Within hybrid DFT (HSE06), a neutral Sn vacancy (site 2 of 3) in La2Ag3CuSn4 (space group P-4m2) (30-atom cell, from the pure elements) (remark: doubtful: it includes the strain energy of another functional's geometry) is found to have a ΔEf of 0.7 eV.
Within r2SCAN+SOC, a neutral Ga vacancy (V_Ga) (site 3 of 3) in orthorhombic Ga3 Pd1 Sc4 (space group Pmm2, orthorhombic) (32-site supercell, all Δμ = 0 relative to the elemental phases) is found to have a ΔEf of 2.1 eV.
Within r2SCAN+rVV10, a neutral O vacancy (V_O) (site 5 of 8) in monoclinic Ge1 O5 Sc2 (space group C2/c, monoclinic) (48-site supercell, all Δμ = 0 relative to the elemental phases) is found to have a ΔEf of 4.6 eV.
Within AM05, a neutral Mg vacancy (V_Mg) (site 2 of 7) in orthorhombic Mg14 Ni1 Sn1 (space group Amm2, orthorhombic) (32-site supercell, all Δμ = 0 relative to the elemental phases) (remark: doubtful: it includes the strain energy of another functional's geometry) is found to have a ΔEf of 0.9 eV.